DFT results

[rev-vdW-DF2] the reaction HCN* → CN* + H* on Si-terminated Mo5Si3(110) (remark: this method missed its lab check; a much lower path may exist): activation barrier relative to the adsorbed reactant = 1.04 eV, Ea,app (from the gas-phase reactant) = -0.61 eV
[harmonic transition-state theory on r2SCAN+rVV10//rev-vdW-DF2] step in which adsorbed TaCl5 and adsorbed AlH3 react to give adsorbed AlH3Cl and adsorbed TaCl4 on Al-terminated Al3Ta(110) (remark: the same calculation in rev-vdW-DF2 missed its lab check on barriers; the program warned about an electronic state): log10 of the reverse rate coefficient in s⁻¹ per surface site at 300 °C, for unit coverages of the reacting species = -0.3
[rev-vdW-DF2] CH2CHO adsorbed on Mo(321): minimum bond length from adsorbed-species carbon to surface molybdenum = 2.27 Å, minimum bond length from adsorbed-species oxygen to surface molybdenum = 2.12 Å, longest carbon-hydrogen bond length in the adsorbate = 1.13 Å, intra-adsorbate C–C bond length = 1.46 Å, r(C–O) within the adsorbate = 1.40 Å
[PBE0-D3(BJ)/SMD//B3LYP-D4] hydrolytic cleavage of the silicon–oxygen bond of the SiO2 model compound Si(OSiH3)2F-OSiH3 facilitated by aqueous H2SO4, 3 further explicit waters, etchant at 1 mol/L, its parts already together, associative path (remark: this method missed its lab check; the change with temperature is unreliable): decadic logarithm of the Eyring–Polanyi rate per bond in s⁻¹ at 80 °C with the pre-formed etchant complex at 1 mol dm⁻³ = 0.1, decadic logarithm of the Eyring–Polanyi rate per bond in s⁻¹ at 160 °C with the pre-formed etchant complex at 1 mol dm⁻³ = 0.5
[RPBE on rescaled PBEsol geometries] Pt (space group Fm-3m), A step (close-packed, with a square microfacet) on the (111) surface, unreconstructed, one layer high, from the vicinal (557) surface with terraces 13.6 Å wide (remark: the same calculation in r2SCAN+rVV10 missed its lab check): step formation energy E_step per unit cell along the step = 250 meV, formation energy per unit length of step edge = 88.6 meV/Å
[r2SCAN on r2SCAN+rVV10 geometries] clean Cu(111) surface, surface Cu atom (bonded to 9 Cu, and to Br of the adsorbate; level with the adsorbate-free surface's top heavy atom; one of 4 alike) beside reacted BBr3 (split into BBr2 (on Cu) and Br (on Cu)), coverage 1.14 per nm² (remark: other products may be lower): net Bader charge of the copper atom in the ground state = 0.11 e, Bader charge on core-ionised Cu, counting the hole's positive charge = 0.61 e, initial-state Cu 2p3/2 CLS range over like atoms (max − min) = 0.09 eV
[rev-vdW-DF2] AlCl on Ru(0001), 1.02 nm² cell (remark: not checked against measurements; at best metastable in rev-vdW-DF2; a forced packing, past saturation): mean adsorption energy per adsorbate at 13.8 per nm² (negative values mean binding) = -2.08 eV
[B2GP-PLYP-D3(BJ)//ωB97X-D3(BJ)] the gas-phase ion-pair formation e⁻ + W(C6H6)(CO)2 → W(C6H6)(CO)⁻ + CO⁺ + e⁻ (remark: not checked against measurements; a ground state's spin is unsure): 0 K thermochemical threshold energy = 15.54 eV
[ωB97M-V//ωB97X-D3(BJ)] dissociative attachment process e + CH2FCHF2 → H⁻ + CH2FCF2 in the gas phase, parent molecule: 1,1,2-trifluoroethane (remark: not checked against measurements): 0 K thermochemical threshold energy = 3.52 eV
[HSE06 (partly with r2SCAN force constants) + T-matrix and Boltzmann transport] cubic diamond (C), substitutional Br (Br(C)), charge +1, no free-carrier scattering, 1e20 defects/cm³ (remark: the same calculation in r2SCAN missed its lab check on dopants that give free carriers; from a small supercell, whose images affect the defect strongly; the force constants are rough): lattice thermal conductivity at 300 K with defect scattering from the mass difference only = 638 W m-1 K-1, κL (300 K, defect IFC perturbation only) = 586 W m-1 K-1
[r2SCAN with spin–orbit coupling] Ti3AuH3 (space group Pm-3n, #223), r2SCAN structure: vF (Fermi-surface average) = 3.71 ×10⁵ m/s
[scalar-relativistic PBE0] isolated system of one neutral sodium atom and one neutral rubidium atom, lowest electronic state found, classical scattering by the repulsive part of the potential, by centre-of-mass energy (remark: not checked against measurements): momentum-transport cross section for collisions at 100 eV = 3.43 Å², momentum-transport cross section for collisions at 300 eV = 1.88 Å², momentum-transport cross section for collisions at 1000 eV = 0.923 Å², momentum-transport cross section for collisions at 3000 eV = 0.416 Å²